Computed values

orthorhombic CdGaNO (#29), (010)-oriented surface, t_film = 13.8 Å / SOGGA / ionisation energy 4.9 eV
orthorhombic zinc orthovanadate (Zn3V2O8) (#64), Sn_{V} defect, 1 out of 4 / DFT (PBEsol) (remark: doubtful: the moment doesn't fit the electron count, so bands are partly filled on this k-mesh) / total spin magnetic moment of the cell 0.610 Bohr magnetons / maximum spin magnetic moment on a single atom 0.116 Bohr magnetons
trigonal Ti3Al3Si2C4 (#164), Al_{Si}⁰ defect, supercell of 48 atoms / WC (remark: doubtful: the cells may differ in a second way, such as a distortion that only some of them made, so their differences needn't come from the stated change) / electronic DOS in a window of about ±0.4 eV centered on the Fermi energy 0.293 states/eV per atom
monoclinic Hf4Se5Te3 (#6) / r²SCAN+D3(BJ) / lattice parameter a 6.531 Å / b-axis length 7.673 Å / c-axis lattice parameter 6.630 Å
tetragonal ScTiP (#129), (100)-oriented surface, t_film = 13.0 Å / DFT (PBEsol) / electronic DOS in a window of about ±0.2 eV centered on the Fermi energy 1.096 states/eV per atom
monoclinic ScBiSe3 (#11), (010)-oriented surface, t_film = 7.9 Å / WC (remark: doubtful: it includes the strain energy of another functional's geometry) / surface energy γ 0.6 J m⁻²
rhombohedral Cu2MoCl6 (#146), 2D slab, thickness 1 layer / DFT (r2SCAN) / magnetization M 0.2 μB per atom
U2TlSe6 (Immm) / HISS / calculated band gap 0.0 eV
trigonal HfPd3Te7Se (#156), S_{Te} defect (site 2 of 7), 1 out of 21 / HISS / electronic DOS in a window of about ±0.4 eV centered on the Fermi energy 0.309 states/eV per atom
chalcopyrite zinc germanium arsenide, Bi_{As} defect, 1 out of 16 / DFT (r2SCAN) / substitution energy E_sub 1.1 eV
orthorhombic Pb3SeTe2 (#71), (001)-oriented surface, t_film = 13.4 Å / hybrid DFT (HSE06) / ionisation energy 4.9 eV
trigonal Mg2HgZnTe4 (#156), (11-20)-oriented surface, t_film = 4.5 Å / HSEsol / calculated band gap 3.1 eV
BaP3 (C2/m) / PET-OMat-S (machine-learned potential) / formation enthalpy -0.7 eV atom⁻¹
orthorhombic VCr (#74), (110)-oriented surface, t_film = 9.4 Å / DFT (r2SCAN) / average nearest-neighbor distance 2.362 Å / distance between the top and bottom atomic planes of the slab 7.944 Å / shortest interatomic distance d_min 2.278 Å
Sc4Ti4Si3Ge (I4mm) / DFT (PBEsol) / volume per atom 18 Å3/atom
tetragonal HfNi2Si2 (#139), As_{Si} defect, 1 out of 18 / DFT (PBEsol) / electronic DOS in a window of about ±0.4 eV centered on the Fermi energy 0.522 states/eV per atom